DFT results

| Compound | Symmetry | Case | Functional | Remark | Result |
|---|---|---|---|---|---|
| Rb₃Tl₂I₅ (rubidium thallium iodide) | C2/m | O at the I position (O_I), site 2c at 0 0 0.5 | r2SCAN+rVV10 with HSE06 band edges | - | transition level ε(1+/0) measured from the VBM 0.69 eV; transition level ε(1+/0) measured down from the CBM 3.11 eV; transition level ε(0/1-) measured from the VBM 1.01 eV; transition level ε(0/1-) measured down from the CBM 2.79 eV |
| cubic Y₂O₃ | Ia3̄ | P at the Y position (P_Y), site 24d at 0.28 0 0.25 | DD-RSH-CAM | further charges may be stable | transition level ε(2+/0) measured from the VBM 4.95 eV; transition level ε(2+/0) measured down from the CBM 2.10 eV |